formula	symmetry	system	functional	result
intermetallic LuZr₄	I4/m, #87	-	PBEsol	minimum optical phonon frequency ω_min at the Γ point (imaginary modes negative) 93.86 cm⁻¹; phonon-limited in-plane resistivity ρab at 300 K 56.09 uOhm cm; phonon contribution to the c-axis resistivity at 300 K 57.89 uOhm cm; electron-phonon coupling constant λ 1.155; electron mean free path at 300 K 1.661 nm
CdZnIn₄O₈ (cadmium zinc indium oxide)	R3m, #160	biaxially strained by +1.6% in the (0001) plane, cell otherwise fixed	MACE-MPA-0 (machine-learned potential)	minimum optical phonon frequency ω_min at the Γ point (imaginary modes negative) 71.09 cm⁻¹